First-principles data

[r2SCAN] In2S3 in R3m, No. 160: electron DOS mass = 0.18 m_0, lightest principal electron mass = 0.19 m_0, largest principal value of the conduction-band effective mass tensor = 0.19 m_0, CB to CB+1 separation ΔE at the CBM k-point = 2.05 eV, density-of-states mass m_d* for holes calculated with r2SCAN = 8.11 m_0, minimum eigenvalue of the hole effective-mass tensor = 1.71 m_0